Simulation summary

| Compound | Space group | System | Theory | Result |
|---|---|---|---|---|
| SnRhNd | P6̄2m, hexagonal | - | r2SCAN | C11 140 GPa; C12 94.5 GPa; C13 86.0 GPa; C33 156 GPa; C44 48.7 GPa |
| Ga₈Mn₄Ca | I4/mmm, tetragonal | - | r2SCAN | logarithmic derivative of the magnetic moment with respect to volume 0.99; K 68.6 GPa |
| CaPdPtGe2 | P4/nmm | - | r2SCAN | shear modulus μ 26.8 GPa; E 74.3 GPa; Poisson ratio (ν) 0.39; crystal density 8.60 g/cm3; K 110 GPa; Ranganathan–Ostoja-Starzewski anisotropy index 1.3 |
| SiSe₂O₆ | P2₁/c, monoclinic | - | r2SCAN | formation enthalpy -1.46 eV/atom |
| Ga₇AuCa₂ | P4mm, tetragonal | - | r2SCAN | reflectance at 450 nm 62 %; reflectance at 550 nm 60 %; reflectance at 633 nm 62 %; reflectance at 650 nm 63 % |
| Zn₃Cu₄Ti | P4/mmm, tetragonal | - | r2SCAN | unsigned quadrupole coupling constant (QCC) of Cu 2.31 MHz; highest Cu NQR frequency 1.18 MHz |
| Ga₄Pt₂Sc₃ | C2/m, monoclinic | - | r2SCAN | C11 215 GPa; C12 73.0 GPa; C13 72.1 GPa; C22 225 GPa; C23 104 GPa; C33 182 GPa |
| NiRh3Ge | Cmcm | - | r2SCAN | nearest-neighbour bond length d(Ni–Rh) 2.53 Å; nearest-neighbour bond length d(Rh–Ge) 2.53 Å |
| SrNiSe₂O₈ | R3̄, rhombohedral | - | r2SCAN+U | C15 -1.8 GPa |
| Li4GaRhO6 | C2 | - | r2SCAN | net spin moment 0.17 μB per atom |
| BiInPt₂ | P6̄m2, hexagonal | - | HSE06 | computed energy gap 0.00 eV |
| Rh₂Ca₃H | C2/c, monoclinic | - | r2SCAN | L* 74; CIE 1976 a* coordinate -1; yellowness (b*) -1; chroma C* 1 |
| PdSc₂B₆ | Pbam, orthorhombic | - | r2SCAN | ⟨q_Bader⟩(Sc) 1.65 e; ⟨q_Bader⟩(Pd) -0.21 e; ⟨q_Bader⟩(B) -0.52 e |
| AuK₅Br₄ | C2/m, monoclinic | - | r2SCAN+rVV10 | conduction-band effective mass 0.98 m_e |
| Ti₄CSe₅ | C2/m, monoclinic | - | r2SCAN | average Bader volume per Ti atom 9.5 Å3; average Bader volume per C atom 15.2 Å3; average Bader volume per Se atom 26.3 Å3 |
| SnMnTl₂Te₄ | I4̄2m, tetragonal | Sn-119 Mossbauer data | r2SCAN+rVV10 | Sn isomer shift δ (vs. CaSnO₃ or SnO₂) 1.89 mm/s; QS(Sn) 0.00 mm/s; Vzz(Sn) 0.04 ×10²¹ V/m²; ηQ(Sn) 0.00 |
| ZnCa₂P₂ | P6₃/mmc, hexagonal | - | r2SCAN shifted to the HSE06 gap | static refractive index n(0) 3.02; high-frequency dielectric constant ε∞ 9.10; RI at 589 nm 3.77; birefringence Δn at long wavelengths 0.048; optical birefringence at 589 nm 1.379; absorption threshold for vertical transitions at α = 1 μm⁻¹ 1.65 eV |
| PtBaAs | I4₁md, tetragonal | - | r2SCAN+rVV10 | interband ε2 at 3 eV 6.4; interband ε2 at 5 eV 6.6 |
| AlWIr₂ | P4/mmm, tetragonal | - | r2SCAN | L* 80; CIE 1976 a* coordinate -4; yellowness (b*) -1; chroma C* 4 |
| Pd₇S₄ | P2₁2₁2, orthorhombic | - | r2SCAN | Drude plasma energy ħΩ_p 2.30 eV; root mean square (RMS) electron velocity on the Fermi surface 2.74 ×10⁵ m/s; bulk resistivity × electron mean free path 27.8 ×10⁻¹⁶ Ω m²; minimum plasma frequency 1.84 eV; highest plasma frequency ωp in any direction 2.87 eV; resistivity scaling figure of merit ρλ for the best axis 19.3 ×10⁻¹⁶ Ω m² |
| Hg₂YRbF₈ | C2/m, monoclinic | - | r2SCAN | E(VB) − E(VB−1) 0.12 eV |
| InCo₂Y₃ | P4/mmm, tetragonal | - | r2SCAN | real permittivity ε′ at 633 nm 6.9; imaginary part of the dielectric constant at a wavelength of 633 nm 19 |
| La7Pt5In6Ge3 | P-6 | - | r2SCAN | atomic volume 24.6 Å³ per atom |
| NpSrKO₄ | I4mm, tetragonal | - | r2SCAN+U | Vzz(K) -2.10 ×10²¹ V/m²; ηQ(K) 0.01; unsigned quadrupole coupling constant (QCC) of K 3.06 MHz; highest K NQR frequency 1.53 MHz; Vzz(Sr) -6.36 ×10²¹ V/m²; ηQ(Sr) 0.02 |